SrCa4MgS6 (C2/m); HSE06; calculated band gap: 3.53 eV
C7H7IN2O (P-1); RS-DDH; calculated band gap: 4.11 eV